Simulation summary

| crystal | system | method | remark | indium-115 quadrupolar coupling C_Q [MHz] |
|---|---|---|---|---|
| amorphous InGaZnO4 of low density (5.24 g/cm³) | In atom (bonded to 4 O at 2.02 to 2.09 Å), defect-free, quenched sample 7 | HSE06 on r2SCAN geometries | such values missed their lab check, which had only other elements; a learned potential made the glass | 290 |